According to ωB97X-D3(BJ), the gas-phase ligand exchange NbH2F3 + BH3 → NbH3F2 + BH2F has a Nb-H bond length in the first product (bond formed by the reaction) of 1.71 angstrom, a Mayer bond index for the Nb-H bond formed in the first product of 0.95, a Hirshfeld stockholder charge on the first product's niobium atom of 0.81 e, a length of the newly formed B–F bond in the second product of 1.32 angstrom, a Mayer's bond order for the new boron-fluorine bond in the second-listed product of 1.21 and a net charge on B in the second product from Hirshfeld population analysis of 0.26 e. At the ωB97X-D3(BJ) level, the gas-phase abstraction NbH3Cp2 + Cl → NbH2Cp2 + HCl shows a R_Nb–H (reacting bond in reactant 1) of 1.74 angstrom, a Mayer bond order of the reacting Nb-H bond in the first reactant of 0.85 and a q$_{Hirshfeld}$(Nb) in the first reactant of 0.41 e.